{"formula": "KNaLi₂Se₂", "sg": "P4mm, tetragonal", "xc": "DFT (r2SCAN)", "volume [Å³ per atom]": 22.4}
{"formula": "BaAuSi₂P₃", "sg": "P2₁/m, monoclinic", "xc": "MACE-MPA-0 (machine-learned potential)", "shear modulus (Hill average) [GPa]": 14.11, "Young's modulus (Hill average) [GPa]": 37.49, "Poisson's ratio (Hill average)": 0.328, "longitudinal speed of sound in a polycrystal [km/s]": 3.397, "transverse speed of sound in a polycrystal [km/s]": 1.718, "elastic Debye temperature [K]": 198.8}
{"formula": "Sr₂Ag₂AsPO₈", "sg": "Amm2, orthorhombic", "xc": "MACE-MPA-0 (machine-learned potential)", "highest zone-centre vibration of the computed cell [cm⁻¹]": 947.6, "energy of mixing from SrAgAsO4 and SrAgPO4 in the Cmcm structure [meV/atom]": 1.359}
{"formula": "NaGaGe", "sg": "P6₃/mmc, hexagonal", "xc": "DFT (LDA)", "formation energy [eV per atom]": -0.14}
{"formula": "PtPd₂Cu", "sg": "P4/mmm, tetragonal", "xc": "DFT (PBEsol)", "resistivity times mean free path, ρλ (mean over directions) [10⁻¹⁶ Ω m²]": 5.972, "resistivity times mean free path, ρλ (in the basal plane) [10⁻¹⁶ Ω m²]": 6.192, "resistivity times mean free path, ρλ (along c) [10⁻¹⁶ Ω m²]": 5.576, "Poisson's ratio (Hill average)": 0.361, "longitudinal speed of sound in a polycrystal [km/s]": 4.656, "transverse speed of sound in a polycrystal [km/s]": 2.174}
{"formula": "CuO", "sg": "P42/mmc", "case": "+4.5% biaxial strain in the (100) plane, other dimensions held", "xc": "LDA (VWN)", "density of states within about 0.2 eV of the Fermi level [states/eV per atom]": 0.585, "mean Fermi velocity [10⁵ m/s]": 2.796}
{"formula": "Ti₂Cd", "sg": "I4/mmm, tetragonal", "xc": "RPA@r2SCAN", "formation energy [eV per atom]": -0.08}
{"formula": "In₇AlAs₈", "sg": "R3m, rhombohedral", "xc": "MS1", "remark": "doubtful: the gap is so narrow that the bands may be crossed or inverted", "theoretical band gap [eV]": 0.10}